Computed values

| Formula | Space group | System | Theory | Remark | Result |
|---|---|---|---|---|---|
| V₂SiO₄ | Pmma | - | r2SCAN | - | formation energy from the elements -2.62 eV/atom |
| Cr₂O₂(TeO₃) | P1̄ | start: r²SCAN | spin-polarised G₀W₀@r2SCAN (with PBEsol+U's spin-orbit coupling added) | - | G0W0 quasiparticle band gap including spin-orbit coupling (r2SCAN starting point) 2.35 eV; CBM exchange splitting Δex (G₀W₀/r²SCAN + SOC) 0.00 eV; energy of the lowest unoccupied d level above the conduction band minimum (G0W0 on r2SCAN, with SOC) 0.00 eV |
| CrW₆Mo₇Te₂₈ | P6̄ | - | r2SCAN+rVV10 | - | formation energy from the elements -0.20 eV/atom |
| CuCo₂O₄H | R3̄m | - | r2SCAN+U | - | V/N 8.7 Å³ per atom |
| K₂CuNbOTe₃ | P2₁/c | - | r2SCAN | - | magnetic moment per atom 0.00 μB per atom |
| LiLu₁₅Ti₇MoO₄₀ | P1 | - | r2SCAN | - | magnetic moment per atom 0.00 μB per atom |
| Ni12Zn9Sn2Ge | Pmmm | - | r2SCAN | - | formation energy from the elements -0.21 eV/atom |
| Cr₃SnC₆SbTe₂ | P2₁/m | neutral V_C defect | r2SCAN | - | change in net magnetic moment per vacancy 1.79 μ_B |
| AgMn₄Se₈ | F4̄3m | - | r2SCAN | - | mass density 5.47 g/cm³; ΔE vs. competing phases 15 meV atom⁻¹; atomization energy per atom 3.39 eV/atom; electronic DOS g(EF) 0.40 per eV per atom |
| Ba₂PdSi | P2₁/m | - | r2SCAN | - | elastic shear modulus 9 GPa; Young modulus 24 GPa |
| Ti3Mo2Tc2 | Cmcm | (010) surface | r2SCAN | - | WF 4.43 eV |
| ZrAl₂Ge | I4/mmm | (110) slab | r2SCAN | - | WF 4.10 eV |
| InGa₃Sb₂As₂ | C2 | - | r2SCAN+rVV10 | - | V/N 26.7 Å³ per atom |
| NdCoSi | P4/nmm | - | r2SCAN | - | V/N 19.5 Å³ per atom |
| Bi2CoIrSe2 | P212121 | (001) surface | r2SCAN | on (001), next to Ir | r2SCAN E_act for H₂_ads dissociation 0.02 eV; DFT-r2SCAN energy of side-by-side H₂ dissociation products -0.49 eV; ETS for H₂ dissociation in r2SCAN -0.48 eV |
| gallium tantalate | Pbcn | (001) slab | r2SCAN | - | IP 8.06 eV |
| Cu₇RuV₈O₃₂ | C2/m | - | r2SCAN+U+rVV10 | - | compression modulus 114 GPa |
| Ba₄AsTe₂Br | I4/mmm | - | HSE06 | - | calculated bandgap energy 1.33 eV |
| CuZn2InS4 | I-4 | - | the study of doping limits (r2SCAN, against HSE06's band edges) | - | p-type doping limit above the VBM 0.43 eV; n-type pinning energy below the CBM 0.38 eV; lower of the n-type and p-type doping limits 0.38 eV |
| Li₂Ta₅Ru₃Ir₃Al₂Sn₃ | C2 | (001) slab | r2SCAN | - | surface energy σ 2.15 J m⁻² |
| LiCaAlN₂ | Pmc2₁ | - | HSE06 | - | calculated bandgap energy 3.69 eV |
| LiBa₃AlSb₂Se₂ | P2/m | - | r2SCAN | - | calculated bandgap energy 0.84 eV |
| NiGe64 | R-3m | - | HSE06 | - | calculated electronic band gap Eg with SOC included 0.41 eV |
| CsZr9Se12 | P-62m | - | r2SCAN | - | V/N 26.4 Å³ per atom |